DFT results

methylated amorphous SiO2 (a model of SiOCH), with 2.8 Si-CH3 and 1.4 OH per nm², reaction O-H* + HfCl4 → O-HfCl3* + HCl at a full inhibitor layer of (dimethylamino)trimethylsilane (bound by SiMe3(NMe2) + H* → SiC3H9* + C2H7N; 0.7 per nm²), 1.45 nm² cell; r2SCAN+rVV10 (remark: one patch of a glass that a learned potential made; the slab may have a lower form); Bader charge of the reacting O atom at the transition state -1.47 e; Bader charge of the reacting H atom at the transition state 0.48 e; Bader charge of the reacting Hf atom at the transition state 2.49 e; Bader charge of the reacting Cl atom at the transition state -0.52 e
amorphous Al2O3 surface bearing 7.2 OH groups per nm², reaction O-[C3H9Si]* + WCl5 → O-WCl4* + [C3H9Si]Cl at a full inhibitor layer of (dimethylamino)trimethylsilane (bound by SiMe3(NMe2) + H* → SiC3H9* + C2H7N; 2.7 per nm²), less one molecule per cell,, 1.11 nm² supercell; r2SCAN+rVV10 (remark: one patch of a glass that a learned potential made; the slab has a lower form); Bader charge of the reacting O atom at the transition state -1.33 e; Bader charge of the reacting Si atom at the transition state 2.85 e; Bader charge of the reacting W atom at the transition state 2.42 e; Bader charge of the reacting Cl atom at the transition state -0.60 e